Compound & Space group & Method & Volume [A^3/atom] \\
\hline
monoclinic K$_{3}$PmY$_{2}$Se$_{6}$ & C2/m & r2SCAN+rVV10 & 29.1 \\